Q: What does r2SCAN+rVV10//rev-vdW-DF2 give for the reaction Mo(CH2CHCH2)Cp(CO)2* + H* → MoCp(CO)2* + CH3CHCH2* on Mo(321) (remark: this method puts whole depositions too far uphill)?
A: The reaction energy (each species adsorbed separately) is -0.33 eV.